First-principles data

Calculations on Mn2FeVO6 (#123) with DFT-r2SCAN yield a DOS within ~0.2 eV of EF of 0.220 states/eV per atom, a spin polarization P close to the Fermi level of -31.62 % and a maximum local spin moment of 4.608 μ_B.